Formula, Symmetry, Case, lab value, Functional, Remark, Result
ordered K₀.₇Na₀.₃Cl, Cmmm, -, "K0.7Na0.3Cl (alloy, Fm-3m): density 2.0217 g/cm³ (X-ray density from lattice constant)", PBEsol, -, ρ 2.05 g/cm3
LiAs, P2₁/c, -, -, an optimally tuned hybrid (PBE-based), -, tuned percentage of short-range HF exchange 23.1 %; spatial spread of the Wannier orbital on which the hybrid functional is tuned 3.52 Å²
Li₃NbO₄, P1̄, gap: G0W0, -, the Bethe-Salpeter equation (on r²SCAN's bands), -, "BSE binding energy of the lowest singlet exciton 2.037 eV; E(first bright exciton) − E(S1) 393 meV; energy of the first non-dark singlet exciton relative to the lowest singlet 0.000 meV; total oscillator strength per unit volume of the lowest-energy bright exciton 0.33 per nm³; oscillator strength f of the lowest-energy bright exciton, maximized over light polarization 1.0 per nm³; E(S1) − E(T1) 357.4 meV"
Sr₃B₂Se₆, R3̄c, -, -, r²SCAN+rVV10, -, calculated energy band gap 2.47 eV
BaMg10P4, P4/mmm, -, -, "a learned potential, on a structure that the potential relaxed and DFT didn't", -, "mean atomic volume of the structure optimised with a machine-learned potential and not with DFT 21.86 A^3/atom; MLIP formation energy (MLIP-relaxed structure, no DFT relaxation) -0.526 eV per atom; MLIP energy above competing phases (MLIP-relaxed structure, no DFT relaxation) 121 meV atom⁻¹"
CsAgBr2, Cmcm, -, -, r²SCAN+rVV10, -, calculated smallest direct gap 2.96 eV
Ca₂Ir₃Al₉, Cmcm, -, -, r2SCAN, -, magnetic moment per atom 0.00 μ_B/atom
NaNiGe₂, Cmcm, -, -, "a learned potential, on a structure that the potential relaxed and DFT didn't", -, "mean atomic volume of the structure optimised with a machine-learned potential and not with DFT 17.91 A^3/atom; MLIP formation energy (MLIP-relaxed structure, no DFT relaxation) -0.111 eV per atom; MLIP energy above competing phases (MLIP-relaxed structure, no DFT relaxation) 132 meV atom⁻¹"
LiAlSiS₄, P222, -, -, evGW0, -, calculated energy band gap 5.37 eV
TlLaCd3Se5, P3m1, -, -, r2SCAN, -, electronic part of the relative permittivity at the r²SCAN level 6.97
Sb₃S₄Cl, P2₁, -, -, r2SCAN, -, high-frequency dielectric constant ε∞ 9.37
AgCl, P6₃/mmc, -, "AgCl (phase not stated): smallest direct gap 5.46 eV (4.2 K, exciton peak plus binding energy, optical absorption)", HSE06, -, calculated smallest direct gap 2.39 eV
Li10Sc3TeBr17, I-4c2, -, -, r2SCAN, -, magnetic moment per atom 0.00 μ_B/atom
Li₂HgSnTe₄, I4̄2m, -, -, HSE06, -, calculated energy band gap 1.27 eV
ThIr₃P, I4mm, -, -, PBEsol, -, ω_log 14.0 meV; clean-limit London penetration depth 79 nm; clean-limit coherence length 498 nm; electron–phonon coupling constant times mean square phonon energy 161 meV²
KCu3S2, C2/m, -, -, r2SCAN, without LO-TO splitting, highest Γ-point phonon frequency 328 cm-1